Calculated properties

Task: estimate the HSE result for argon at an interstitial site (Ar_i) in ScAl7N8 (Cm) (ordered phase of the alloy) (remark: the guest may have taken a host atom's site; this charge state isn't settled).
Answer: nearest-neighbour Ar–Al distance, charge state +4 2.51 angstrom